DFT results

formula; system; method; remark; result
H-terminated Si(111) (one H per surface Si atom); band of the symmetric Mo-O stretch of O bonded to Mo (one mode per cell) at the reacting site after the step Si-H* + MoO2Cl2 → Si-MoO2Cl* + HCl, 1.2 nm² cell; rev-vdW-DF2; "not checked against measurements; the product may have lower forms"; IR intensity per cell with the field normal to the surface 15 km/mol
amorphous SiO2 surface with 4.1 OH groups per nm²; "band of the twist of CH2 bonded to C and Si (mixed with the rock of CH3 bonded to C; the higher in wavenumber of 2 such; one mode per cell) at the reacting site after the step O-H* + Si(nPr)(OMe)3 → O-Si(nPr)(OMe)2* + MeOH, 1.5 nm² cell"; rev-vdW-DF2; "not checked against measurements; one small patch, and a learned potential made the glass; the product may have lower forms"; IR intensity per cell with the field normal to the surface 0.0 km/mol
hydroxylated m-HfO2(-111) with 2.3 terminal and 2.3 bridging OH groups per nm²; "band of the bend of OH bonded to Hf (the higher in wavenumber of 2 such; one mode per cell) at the reacting site after the step O-H* + HfI4 → O-HfI3* + HI, 1.3 nm² cell"; DFT-PBEsol; "not checked against measurements; the product may have lower forms; rough, from few k-points"; infrared intensity per cell, sum of the two in-plane polarizations 180 km/mol
β-Si3N4(0001) (NH2: 6.0 nm⁻², NH: 6.0 nm⁻²); band of the umbrella of CH3 bonded to Si (2 modes per cell) at the reacting site after the step N-H* + SiMe3(NMe2) → N-SiMe2(NMe2)* + CH4, 1.5 nm² cell; r²SCAN+rVV10; "not checked against measurements; the product may have lower forms"; IR intensity per cell with the field normal to the surface 46 km/mol